crystal  case  theory  remark  result
gaseous SnCl3(dmae)  name: trichloro(2-dimethylaminoethoxo)tin  G0W0@ωB97X-D3(BJ)//ωB97X-D3(BJ)  not checked against measurements  binding energy of occupied level 20 counted down from the HOMO, degenerate levels counted once 18.1 eV; binding energy of occupied level 21 counted down from the HOMO, degenerate levels counted once 20.3 eV; binding energy of occupied level 22 counted down from the HOMO, degenerate levels counted once 22.1 eV; binding energy of occupied level 23 counted down from the HOMO, degenerate levels counted once 24.1 eV; binding energy of occupied level 24 counted down from the HOMO, degenerate levels counted once 24.3 eV; binding energy of occupied level 25 counted down from the HOMO, degenerate levels counted once 24.6 eV
gaseous InCl3(py)  name: trichloro(pyridine)indium  G0W0@ωB97X-D3(BJ)//ωB97X-D3(BJ)  not checked against measurements  binding energy of occupied level 20 counted down from the HOMO, degenerate levels counted once 25.3 eV; binding energy of occupied level 21 counted down from the HOMO, degenerate levels counted once 25.5 eV; binding energy of occupied level 22 counted down from the HOMO, degenerate levels counted once 25.7 eV; binding energy of occupied level 23 counted down from the HOMO, degenerate levels counted once 26.6 eV; binding energy of occupied level 24 counted down from the HOMO, degenerate levels counted once 30.8 eV